DFT results

crystal  space group  case  theory  remark  computed smallest direct gap [eV]  expt.
trigonal ordered HfS<sub>0.25</sub>Se<sub>1.75</sub>  #156  (0001) plane strained biaxially by +2%  HSE06@PBE  -  2.207  -
HfOS  P213  -  GGA-PBEsol  -  3.474  -
orthorhombic TiSiO<sub>4</sub>  #65  under uniaxial strain of +2% in the [001] direction, other dimensions fixed  PBE0  -  3.340  -
monoclinic ordered Si<sub>0.5</sub>Ge<sub>2.5</sub>N<sub>4</sub>  #6  -  r²SCAN  -  3.016  -
Sn3Si2  Cm  -3% biaxial strain in the (001) plane, other dimensions held  GGA-PBEsol  doubtful: the gap is so narrow that the bands may be crossed or inverted  0.468  -
monoclinic LuScTa<sub>2</sub>O<sub>8</sub>  #3  uniaxial [001] strain of -2%  r²SCAN  -  4.753  -
tetragonal ordered Sn<sub>0.25</sub>Si<sub>0.75</sub>  #115  -  GGA-PBE  -  0.495  -
monoclinic InGa<sub>3</sub>Al<sub>2</sub>As<sub>6</sub>  #5  [001]–[010] shear strain: +3.6%  HSE06@PBE  -  1.032  -
orthorhombic ordered AlAs<sub>0.5</sub>Sb<sub>0.5</sub>  #21  uniaxial [100] strain of -4.5%  GGA-PBE  -  1.116  -
GeSi2  P3m1  -  HSE  -  1.788  -
trigonal ordered MoS<sub>0.25</sub>Se<sub>0.25</sub>Te<sub>1.5</sub>  #156  -  rev-vdW-DF2  doubtful: the gap is so narrow that the bands may be crossed or inverted  0.107  -
orthorhombic Cs<sub>2</sub>SnBr<sub>3</sub>I<sub>3</sub>  #42  [001]–[010] shear strain: +3%  HSE06@PBE  -  1.075  unstrained Cs2SnBr3I3 (cubic, Fm-3m): band gap = 1.43 eV
orthorhombic ordered Ge<sub>0.375</sub>Si<sub>0.625</sub>  #35  -  GFN1-xTB (tight binding)  -  0.238  -
Re3S4Cl  P-1  -  PBE0@PBE  -  2.631  -
monoclinic Al<sub>3</sub>BN<sub>4</sub>  #6  -  r²SCAN  -  4.736  -
Mg2CrWO8  Amm2  -  r²SCAN  -  2.862  -
monoclinic ordered SnGe<sub>0.5</sub>Si<sub>1.5</sub>N<sub>4</sub>  #5  -  HSE06@PBE  -  3.161  -
trigonal SrCeO<sub>3</sub>  #156  (0001) plane strained biaxially by +1.6%  B3LYP  -  3.657  -
rhombohedral MgBr<sub>2</sub>  #166  same cell size and shape as MgCl<sub>2</sub>  DFT-LDA  -  4.497  unstrained MgBr2 (P-3m1): band gap = 8.2 eV
trigonal MgCd<sub>2</sub>PAs  #156  -  TPSS  -  0.246  -
SnGe5N8  Pm  -1.2% biaxial strain in the (001) plane  GGA-PBEsol  -  1.615  -
tetragonal ordered Mg<sub>0.5</sub>Hg<sub>0.5</sub>I<sub>2</sub>  #115  (001)-plane biaxial strain: +1.5%, cell clamped out of plane  GW (G₀W₀@LDA)  -  2.904  -
ilmenite-type MgSiO<sub>3</sub>  -  (0001)-plane biaxial strain: +3%, cell clamped out of plane  HSE06+D3(BJ)-ATM  -  7.086  unstrained MgSiO3 (enstatite, Pbca): band gap = 8.8 eV (300 K, normal-incidence specular reflectance)
orthorhombic YScAlN<sub>3</sub>  #44  -  r²SCAN+rVV10  -  1.520  -